First-principles data

| formula | system | method | remark | d_min(Al–Mo), adsorbate Al to surface Mo [Å] | d_min(H–Mo), adsorbate H to surface Mo [Å] | aluminum–nitrogen bond length in the adsorbate [Å] | carbon–nitrogen bond length in the adsorbate [Å] | longest Al-H bond length in the adsorbate [Å] |
|---|---|---|---|---|---|---|---|---|
| AlH₃(N(CH₃)₃) on Mo(110) with 5.3 I nm⁻² preadsorbed | 1.12 nm² surface supercell | rev-vdW-DF2 | it may split as it lands | 2.61 | 1.83 | 2.04 | 1.49 | 1.78 |